4H-SiC in P63mc, no. 186, cadmium dopant on a silicon site, 4H polytype, charge +1, spin 3/2, on the hexagonal site of Si, about C3v symmetry, nucleus: Si with 4 C at 1.86 to 1.88 Å, 1.86 Å from the atom with the most spin, mean of 3 alike, the higher in isotropic coupling's size of 2 such by DD-PBE0 on HSE06 geometries (remark: the isotropic part lacks core polarization) -> Fermi-contact hyperfine coupling a for silicon-29 6.64 MHz, b(²⁹Si) (A∥ = a + 2b) -0.35 MHz